DFT results

Pb<sub>6</sub>SeTe<sub>5</sub> (10-10) surface (space group P-3m1), 11.7 Å thin film by GGA-PBEsol => γ<sub>surf</sub> 0.43 J/m²